{"formula": "amorphous SiO₂ with 4.1×10¹⁴ OH/cm²", "case": "reaction O-H* + HfCl4 → O-HfCl3* + HCl at a full inhibitor layer of acetic acid (bound by AcOH + OH* → C2H3O2* + H2O; 3.4 per nm²), slab cell with a surface area of 1.45 nm²", "xc": "HSE06-D3(BJ)//r2SCAN+rVV10", "remark": "not checked against measurements; one patch of a glass that a learned potential made; the slab has a lower form", "transition-state energy (relative to the separated reactants) [eV]": -0.08, "activation barrier (from the adsorbed state) [eV]": 1.29, "shift of the transition-state energy by the inhibitor (inhibited less uninhibited surface, each at its best site) [eV]": 0.65, "reaction energy (from the separated reactants to the separated products) [eV]": -0.29}
{"formula": "bare Si(001)-2×1 surface", "case": "reaction SiH4(g) → SiH3* + H* (dissociative adsorption) at neighbouring atoms of two dimers in one row (bare Si and bare Si), lateral cell area of 2.36 nm²", "xc": "transition-state theory on HSE06-D3(BJ)//r2SCAN+rVV10", "remark": "r2SCAN+rVV10 missed its lab check on barriers; a state with two lone dangling bonds may have a lower, spin-polarized form", "log10 of the rate of crossing the barrier in s⁻¹ (from the gas at 1 Torr, per free site, 400 °C)": 3.1, "log10 of the rate of crossing the barrier in s⁻¹ (from the gas at 1 Torr, per free site, 600 °C)": 3.2, "log10 of the rate of crossing the barrier in s⁻¹ (from the gas at 1 Torr, per free site, 800 °C)": 3.2, "log10 of the rate of crossing the barrier in s⁻¹ (from the gas at 1 Torr, per free site, 1000 °C)": 3.3, "log10 of the rate constant of crossing the barrier in s⁻¹ (from the adsorbed state, 400 °C)": 8.9, "log10 of the rate constant of crossing the barrier in s⁻¹ (from the adsorbed state, 600 °C)": 9.7}